Q: What does RPBE ΔSCF on r2SCAN+rVV10 geometries give for a surface Ru atom (bonded to H, 6 Al and 4 Ru; 0.1 Å above the adsorbate-free surface's top heavy atom) beside reacted SiH2(NMe2)2 (split into C4H12N2Si (on Al and Ru) and 2 × H (on Ru)) on clean RuAl(110) (adsorbed at an areal density of 1.00/nm²) (remark: its lab check passed, but had no case like this; its calibration, in a metal, may not carry over; other products may be lower)?
A: The Ru 3d5/2 core-level binding energy (CLBE, Fermi-level reference, aligned to one measured peak) is 278.64 eV.

Q: What does rev-vdW-DF2 give for dissociation of adsorbed SiHF$_{3}$ into adsorbed SiHF$_{2}$ and an adsorbed F atom on Si-terminated IrSi(011) (axes b < a < c) (remark: this method missed its lab check; the path may rise further; only an estimate, as no saddle converged; further bonds break past the saddle)?
A: The reaction barrier measured from the adsorbed reactant is 0.12 eV and the energy of the activated complex relative to the reactant in the gas phase is -0.13 eV.

Q: What does r2SCAN-D4/SMD//B3LYP-D4 with 12 explicit outer waters give for the aqueous-phase ligand exchange between [As(OH)$_{3}$] and H$_{4}$SiO$_{4}$ yielding [As(H$_{3}$SiO$_{4}$)(OH)$_{2}$] + H$_{2}$O (ligand, in any protonation state: silicate) (remark: not checked against measurements, and ωB97M-V/SMD's mean absolute error on binding constants is 1.8 log units; a structure keeps a stray imaginary mode)?
A: The log_10 K (25 °C) is -0.2.

Q: What does RPBE//rev-vdW-DF2 give for NH$_{3}$ adsorbed on Mo(110) with a precoverage of 2.7 N(CH$_{3}$)$_{2}$ nm⁻² (A = 1.12 nm²) (remark: the same calculation in rev-vdW-DF2 missed its lab check on clean surfaces)?
A: The adsorption energy (negative values indicate binding) is -0.34 eV and the ΔE$_{ads}$ relative to the clean surface (positive = weaker adsorption) is 0.33 eV.

Task: estimate the r2SCAN-D4//ωB97X-D3(BJ) result for the gas-phase dissociative ionization e⁻ + GeMe3(NH2) → GeMe2(NH2) + CH3⁺ + 2 e⁻ (remark: not checked against measurements).
Answer: 0 K thermochemical limit for the reaction 13.17 eV

Task: estimate the scalar-relativistic r2SCAN result for an isolated pair of neutral Li and Ga atoms (lowest electronic state found).
Answer: highest occupied molecular orbital energy at a separation of 0.7 Å -5.53 eV, highest occupied molecular orbital energy at a separation of 0.8 Å -5.29 eV, highest occupied molecular orbital energy at a separation of 0.9 Å -5.09 eV, highest occupied molecular orbital energy at a separation of 1 Å -4.89 eV, highest occupied molecular orbital energy at a separation of 1.1 Å -4.68 eV and highest occupied molecular orbital energy at a separation of 1.2 Å -4.47 eV

Task: estimate the rev-vdW-DF2//r2SCAN+rVV10 result for the reaction HfCp(OMe)3 → Hf(C5H5)(OMe)2* + OMe* (HfCp(OMe)3 = (cyclopentadienyl)trimethoxohafnium) on (0001) surface of wurtzite CoO bearing 5.7 bridging OH groups per square nanometre, representing cobalt native oxide (supercell area of 1.40 nm²) (remark: r2SCAN+rVV10 missed its lab check on barriers; includes a rearrangement of the surface; other bonds change too; the saddle may be that of another motion; this method nearly closes the oxide's gap).
Answer: surface reaction barrier starting from the adsorbed state 0.25 eV

Task: estimate the r2SCAN+rVV10//rev-vdW-DF2 result for the reaction RuHCl(CO)3* → RuCl(CO)3* + H* on Ru(0001) (remark: this method puts whole depositions too far uphill; a ligand is bound by another atom than usual).
Answer: energy change of the surface reaction, each species adsorbed on its own -0.61 eV

Task: estimate the DFT-HSE06 result for an interstitial nickel atom in gallium mononitride (charge +1, spin 1/2, about Cs symmetry, nucleus: Ni with 3 N at 1.92 to 1.98 Å and 6 Ga at 2.31 to 2.46 Å, part of the defect and with the most spin) (remark: transition-metal guests' couplings missed their lab check; much of the isotropic part may be the PAW potential's error; the orbital term is left out, and may be large).
Answer: isotropic component of the nickel-61 hyperfine tensor 64.4 MHz

Q: What does r2SCAN+rVV10 give for the reaction W(CO)6 → W(CO)5* + CO at a full inhibitor layer of (dimethylamino)trimethylsilane (bound by SiMe3(NMe2) + H* → SiC3H9* + C2H7N; 2.8 per nm²) on amorphous SiO$_{2}$ film surface with an areal OH density of 4.1/nm² (supercell area of 1.45 nm²) (remark: not checked against measurements; one patch of a glass that a learned potential made; the slab has a lower form)?
A: The adsorbed-product state energy with respect to the isolated reactants is 1.21 eV and the ΔE$_{r}$ for non-interacting reactants going to non-interacting products is 1.31 eV.

Task: estimate the DFT-PBEsol result for the 180° domain wall on the (10-10) plane in wurtzite BN (IDB* (zigzag) inversion domain wall, biaxial strain +4% normal to the polar axis) (remark: not checked against measurements; the path didn't fully converge).
Answer: domain-wall migration barrier per unit area 1494.2 mJ/m²

Q: What does r2SCAN+rVV10 give for a surface Rh atom (bonded to 9 Rh, and to C of the adsorbate; 0.1 Å above the adsorbate-free surface's top heavy atom; one of 6 alike) beside reacted Mo(CO)6 (split into C4MoO4 (on Rh) and 2 × CO (on Rh)) on uncovered (111) face of rhodium (adsorbed at an areal density of 1.01/nm²) (remark: other products may be lower)?
A: The minimum Rh–Rh bond length is 2.62 Å, the longest Rh–Rh bond length is 2.74 Å and the surface–adsorbate Rh–C bond length is 2.05 Å.